{"formula": "orthorhombic CaRe₄Si₂ (calcium rhenium silicide)", "sg": "Cmmm, no. 65", "xc": "r2SCAN meta-GGA", "density [g/cm³]": 11.81, "energy above the convex hull of competing phases [meV per atom]": 53, "cohesive energy [eV per atom]": 6.24, "total DOS at the Fermi energy [per eV per atom]": 0.72}
{"formula": "hexagonal Mg₄HgTe₅ (magnesium mercury telluride)", "sg": "P6₃mc, no. 186", "xc": "r2SCAN+rVV10", "density [g/cm³]": 4.61, "cohesive energy [eV per atom]": 2.90}
{"formula": "monoclinic MoTc₄Si₃ (molybdenum technetium silicide)", "sg": "C2/m, no. 12", "xc": "r2SCAN meta-GGA", "density [g/cm³]": 8.81, "energy above the convex hull of competing phases [meV per atom]": 30, "cohesive energy [eV per atom]": 6.00, "total DOS at the Fermi energy [per eV per atom]": 0.86}
{"formula": "orthorhombic CuAsSe₂", "sg": "Pnma, no. 62", "xc": "r2SCAN+rVV10", "density [g/cm³]": 5.66, "energy above the convex hull of competing phases [meV per atom]": 23, "cohesive energy [eV per atom]": 3.29}
{"formula": "tetragonal Os-Al compound Os₂Al₃", "sg": "I4/mmm, no. 139", "xc": "r2SCAN meta-GGA", "density [g/cm³]": 11.21, "energy above the convex hull of competing phases [meV per atom]": 12, "cohesive energy [eV per atom]": 5.96, "total DOS at the Fermi energy [per eV per atom]": 0.29}
{"formula": "orthorhombic NdTaO₄ (neodymium tantalum oxide)", "sg": "Cmc2₁, no. 36", "xc": "r2SCANh", "density [g/cm³]": 8.09, "energy above the convex hull of competing phases [meV per atom]": 43}
{"formula": "trigonal ScZr₂N₃ (scandium zirconium nitride)", "sg": "P3̄m1, no. 164", "xc": "r2SCAN meta-GGA", "density [g/cm³]": 6.30, "energy above the convex hull of competing phases [meV per atom]": 12, "cohesive energy [eV per atom]": 7.00, "total DOS at the Fermi energy [per eV per atom]": 0.26}
{"formula": "cubic Cu₃Ge (copper germanide)", "sg": "Fm3̄m, no. 225", "xc": "r2SCAN meta-GGA", "density [g/cm³]": 8.78, "cohesive energy [eV per atom]": 3.82, "total DOS at the Fermi energy [per eV per atom]": 0.22}
{"formula": "Al2Ti2GeO9", "sg": "R-3c", "xc": "r2SCAN meta-GGA", "density [g/cm³]": 4.66, "cohesive energy [eV per atom]": 6.17}
{"formula": "CdI", "sg": "P-3m1", "xc": "r2SCAN+rVV10", "density [g/cm³]": 5.36, "energy above the convex hull of competing phases [meV per atom]": 57, "cohesive energy [eV per atom]": 1.87}
{"formula": "SrCaPbSe3", "sg": "I4mm", "xc": "r2SCAN+rVV10", "density [g/cm³]": 5.54, "energy above the convex hull of competing phases [meV per atom]": 19, "cohesive energy [eV per atom]": 4.34}
{"formula": "tetragonal Nb₃MoC₃H", "sg": "P4/mmm, no. 123", "xc": "r2SCAN meta-GGA", "density [g/cm³]": 7.96, "energy above the convex hull of competing phases [meV per atom]": 108, "cohesive energy [eV per atom]": 6.68, "total DOS at the Fermi energy [per eV per atom]": 0.35}
{"formula": "tetragonal Rb-Sn-Bi compound RbSnBi", "sg": "I4̄2d, no. 122", "xc": "r2SCAN meta-GGA", "density [g/cm³]": 5.78, "energy above the convex hull of competing phases [meV per atom]": 5, "cohesive energy [eV per atom]": 2.44}
{"formula": "Cu2B3N3I2", "sg": "P321", "xc": "r2SCAN+rVV10", "density [g/cm³]": 4.41, "cohesive energy [eV per atom]": 5.34}
{"formula": "Ag2AuGe2Si3P6", "sg": "Cm", "xc": "r2SCAN meta-GGA", "density [g/cm³]": 4.86, "energy above the convex hull of competing phases [meV per atom]": 130, "cohesive energy [eV per atom]": 3.69, "total DOS at the Fermi energy [per eV per atom]": 0.20}
{"formula": "monoclinic Ba₃P₂S₈", "sg": "P2₁/c, no. 14", "xc": "r2SCAN+rVV10", "density [g/cm³]": 3.64, "energy above the convex hull of competing phases [meV per atom]": -46, "cohesive energy [eV per atom]": 4.47}
{"formula": "monoclinic AgIr₃O₈ (silver iridium oxide)", "sg": "C2/m, no. 12", "case": "no spin", "xc": "r2SCAN meta-GGA", "density [g/cm³]": 10.23, "cohesive energy [eV per atom]": 4.62, "total DOS at the Fermi energy [per eV per atom]": 0.675}
{"formula": "cubic Na-Li-Cu-Al compound Na₃Li₂₉Cu₁₀Al₂₂", "sg": "I4̄3m, no. 217", "xc": "r2SCAN meta-GGA", "density [g/cm³]": 2.60, "energy above the convex hull of competing phases [meV per atom]": 69, "cohesive energy [eV per atom]": 2.75, "total DOS at the Fermi energy [per eV per atom]": 0.30}
{"formula": "alpha-LiSiON", "xc": "r2SCAN meta-GGA", "density [g/cm³]": 2.76, "energy above the convex hull of competing phases [meV per atom]": -15, "cohesive energy [eV per atom]": 5.51}
{"formula": "orthorhombic Si₂O₃Se", "sg": "Ima2, no. 46", "xc": "r2SCAN+rVV10", "density [g/cm³]": 2.76, "energy above the convex hull of competing phases [meV per atom]": 70, "cohesive energy [eV per atom]": 5.83}
{"formula": "tetragonal Sc₆SiN₄", "sg": "I4/mmm, no. 139", "xc": "DFT (PBEsol)", "density [g/cm³]": 4.04, "energy above the convex hull of competing phases [meV per atom]": 86, "total DOS at the Fermi energy [per eV per atom]": 0.47}
{"formula": "cubic Er-Zr-Ru-Ir compound ErZrRuIr", "sg": "F4̄3m, no. 216", "xc": "HSE06 hybrid DFT", "density [g/cm³]": 12.68, "energy above the convex hull of competing phases [meV per atom]": 51}
{"formula": "triclinic Bi₁₂WMo₃Te₂O₃₆", "sg": "P1, no. 1", "xc": "r2SCAN meta-GGA", "density [g/cm³]": 8.61, "energy above the convex hull of competing phases [meV per atom]": 16, "cohesive energy [eV per atom]": 4.53}
{"formula": "Ca4RuSi", "sg": "P4/nmm", "xc": "r2SCAN meta-GGA", "density [g/cm³]": 2.51, "cohesive energy [eV per atom]": 3.56}
{"formula": "monoclinic V₂P₃ (vanadium phosphide)", "sg": "C2/m, no. 12", "xc": "r2SCAN meta-GGA", "density [g/cm³]": 4.89, "energy above the convex hull of competing phases [meV per atom]": 41, "cohesive energy [eV per atom]": 4.62, "total DOS at the Fermi energy [per eV per atom]": 0.25}
{"formula": "hexagonal NdBN₃H₃", "sg": "P6₃/m, no. 176", "xc": "r2SCAN+rVV10", "density [g/cm³]": 3.90, "energy above the convex hull of competing phases [meV per atom]": 36}
{"formula": "monoclinic K-In-Ga-Sn compound K₂InGaSn₄", "sg": "Cc, no. 9", "xc": "r2SCAN+rVV10", "density [g/cm³]": 5.10, "cohesive energy [eV per atom]": 2.95}
{"formula": "MgBe3Te4", "sg": "I-42m", "xc": "r2SCAN meta-GGA", "density [g/cm³]": 4.63, "energy above the convex hull of competing phases [meV per atom]": 49, "cohesive energy [eV per atom]": 3.34}
{"formula": "monoclinic Ag₃PS₄", "sg": "Cm, no. 8", "xc": "r2SCAN+rVV10", "density [g/cm³]": 4.79, "energy above the convex hull of competing phases [meV per atom]": 10, "cohesive energy [eV per atom]": 3.41}
{"formula": "monoclinic Ti₄SnV₂O₁₅ (titanium tin vanadium oxide)", "sg": "C2/c, no. 15", "xc": "r2SCAN+U", "density [g/cm³]": 4.61, "energy above the convex hull of competing phases [meV per atom]": 38}
{"formula": "orthorhombic InWO₄ (indium tungsten oxide)", "sg": "Pnma, no. 62", "case": "no spin", "xc": "r2SCAN meta-GGA", "density [g/cm³]": 6.01, "cohesive energy [eV per atom]": 5.66}
{"formula": "tetragonal ScZrN₂ (scandium zirconium nitride)", "sg": "P4/nmm, no. 129", "xc": "r2SCAN meta-GGA", "density [g/cm³]": 5.82, "energy above the convex hull of competing phases [meV per atom]": 13, "cohesive energy [eV per atom]": 6.92, "total DOS at the Fermi energy [per eV per atom]": 0.22}